Calculations on a neutral Pd vacancy (site 2 of 5) in ScPd14Au (P4/mmm) (32-atom cell) with DFT (r2SCAN) yield a DOS near E_F (about ±0.4 eV) of 1.215 states/eV per atom.
With N12, we obtain for MgCu8In3 (P3m1, #156) a DOS near E_F (about ±0.4 eV) of 0.257 states/eV per atom.
Calculations on the neutral Mo vacancy (Vac(Mo)) (site 2 of 2) in Mo2VSnS8 (P3m1, #156) (36-atom cell) with DFT (LDA) yield a DOS near E_F (about ±0.4 eV) of 0.322 states/eV per atom, a spin polarization P close to the Fermi level of -6.26 %, a total spin magnetic moment of the cell of 1.657 μB and a largest on-site spin moment of 0.515 μB.
Calculations on ScAgGa (P-6m2, #187) with r2SCAN-L yield a DOS near E_F (about ±0.4 eV) of 0.608 states/eV per atom.
Calculations on Si replacing Ge (Si(Ge)) in TiCu2Ge (P4/mmm, #123) (12.5% Si) with r2SCAN+D3(BJ)-ATM+SOC yield a DOS near E_F (about ±0.4 eV) of 0.541 states/eV per atom.
Calculations on C substituting for O in Ag5Pb2O6 (P-31m) (1 in 12) with DFT (PBEsol) yield a DOS near E_F (about ±0.4 eV) of 0.201 states/eV per atom.
Calculations on In substituting for Ti in TiCr2 (Fd-3m) (1 in 8) with DFT (PBEsol) yield a DOS near E_F (about ±0.4 eV) of 0.793 states/eV per atom.
With optB86b-vdW, we obtain for inverse Heusler Fe2CoSi (F-43m, #216) a DOS near E_F (about ±0.4 eV) of 0.597 states/eV per atom, a spin polarization P close to the Fermi level of 1.62 % and a largest on-site spin moment of 2.598 μB.
Calculations on Cl replacing Se (Cl(Se)) (next to 3 Pd) in PtPd2Te4Se2 (Cm, #8) (1 in 6) with optB86b-vdW (remark: doubtful: the average over energy may be far from the value at the Fermi level itself, and can even change the other way) yield a DOS near E_F (about ±0.4 eV) of 0.417 states/eV per atom.
With hybrid DFT (HSE06), we obtain for In replacing Ru (In(Ru)) in B2 ruthenium monoaluminide (Pm-3m, #221) (1 in 16) a DOS near E_F (about ±0.4 eV) of 0.449 states/eV per atom.
Calculations on Zn replacing Cd (Zn(Cd)) in BaPt2Cd4 (P4_2/mnm, #136) (1 in 16) with hybrid DFT (HSE06) yield a DOS near E_F (about ±0.4 eV) of 0.313 states/eV per atom.
With DFT (LDA), we obtain for the neutral Se vacancy (V(Se)) in Hf4AlC2Se (P-6m2, #187) (32-atom cell) a DOS near E_F (about ±0.4 eV) of 0.299 states/eV per atom.
With rMS-RPBEl, we obtain for Sc4Co3Ge (P4/mmm, #123) a DOS near E_F (about ±0.4 eV) of 0.352 states/eV per atom, a spin polarization P close to the Fermi level of 30.08 % and a largest on-site spin moment of 1.096 μB.
With r2SCAN+SOC, we obtain for Pd3AgCu2 (P4/mmm, #123) a DOS near E_F (about ±0.4 eV) of 0.932 states/eV per atom.
Calculations on a neutral interstitial Ar atom (Ar(i)) in cupric sulfate (P-42c, #112) (24-atom cell) with DFT (r2SCAN) yield a DOS near E_F (about ±0.4 eV) of 0.162 states/eV per atom, a spin polarization P close to the Fermi level of -31.23 %, a total spin magnetic moment of the cell of 3.755 μB and a largest on-site spin moment of 0.673 μB.
Calculations on the neutral Se vacancy (V(Se)) in ordered SnS0.75Se0.25Te (Cm, #8) (48-atom cell) with DFT (PBEsol) yield a DOS near E_F (about ±0.4 eV) of 0.370 states/eV per atom.
Calculations on Ni12AlSi3 (P4/mmm, #123) with DFT (r2SCAN) yield a DOS near E_F (about ±0.4 eV) of 0.726 states/eV per atom.
Calculations on Pb replacing Ge (Pb(Ge)) in full-Heusler FeCo2Ge (25% Pb) with OFR2 yield a DOS near E_F (about ±0.4 eV) of 0.766 states/eV per atom, a spin polarization P close to the Fermi level of -53.52 %, a total spin magnetic moment of the cell of 23.2 μB and a largest on-site spin moment of 2.982 μB.
With hybrid DFT (HSE06), we obtain for Au replacing Ir (Au(Ir)) (site 1 of 3) in La2Ir4NiGe3 (P-4m2, #115) (1 in 12) a DOS near E_F (about ±0.4 eV) of 0.476 states/eV per atom.
Calculations on CaYPd6 (P-6m2, #187) with DFT (LDA) yield a DOS near E_F (about ±0.4 eV) of 0.801 states/eV per atom.
Calculations on Ga4AsPSb2 (P-1) with DFT (PBEsol) yield a DOS near E_F (about ±0.4 eV) of 0.417 states/eV per atom and an energy relative to the composition-weighted average of Ga2PSb and Ga2AsSb in their C2/m forms of 4.312 meV atom⁻¹.
Calculations on a neutral Ge-on-Ir antisite (site 1 of 3) in Sr2Ir4InGe3 (P-4m2) (30-atom cell) with DFT (r2SCAN) yield a DOS near E_F (about ±0.4 eV) of 0.450 states/eV per atom.
Calculations on Ag replacing vanadium (Ag(V)) in A15 V3Pd (1 in 24) with DFT (PBEsol) yield a DOS near E_F (about ±0.4 eV) of 1.216 states/eV per atom.
With HISS, we obtain for the neutral As vacancy (V(As)) (next to 6 Nb) in ordered Ta0.125Nb0.875As0.25P0.75 (Cm, #8) (32-atom cell) a DOS near E_F (about ±0.4 eV) of 0.241 states/eV per atom.